In2Rh2O7 (space group Fd-3m); r²SCAN; compression modulus: 215 GPa